Computed values

[DFT-PBE] Nb₅CN₄ in I4/m: atomic volume = 10.9 Å^3/atom
[DFT-PBE] LaCo₂As₂ in I4/mmm, (101) face, slab thickness = 3.8 Å: E_surf = 0.98 J m⁻²